Computed values

AlNbO4 in Pbcn, Zn substituting for Al, 1 in 8 by GGA-PBEsol -> net μ_spin per cell 0.998 Bohr magnetons, maximum spin magnetic moment on a single atom 0.073 Bohr magnetons
lead(II) iodide in P63mc, neutral I vacancy (site 1 of 4), 36-atom cell by PBE+D3(BJ) -> net μ_spin per cell 1 Bohr magnetons, maximum spin magnetic moment on a single atom 0.103 Bohr magnetons
Lu2AgLiS4 in Pm by GGA-PBEsol -> a-axis length 6.487 Å, b-axis length 3.858 Å, c lattice constant 6.684 Å, crystal density 5.887 g cm⁻³, average nearest-neighbour interatomic distance 2.472 Å, average distance between Li and its 4 nearest neighbours 2.455 Å
IGZO in R3m, Ge replacing Ga, 1 in 4 by PET-OMat-S (machine-learned potential) -> ΔE_sub 1.50 eV
ordered Ga0.8Al0.2As(11-20) surface in R3m, 6.1 Å film by GGA-PBE -> conduction band minimum below the vacuum level 4.73 eV
ScSb3Se2Te4 in Cm by HSE -> calculated widest gap in the density of states around EF 0.572 eV, calculated electronic gap between occupied and empty levels 0.572 eV
HfSSe in C2/m, two-dimensional structure, 5 layers by GGA-PBEsol -> conduction band minimum below the vacuum level 5.24 eV
ordered Zr0.5Ti0.5O2 in Pnc2, neutral Zr-on-Ti antisite, 24-atom cell by GGA-PBE -> displacement d_max of the most displaced host atom 0.147 Å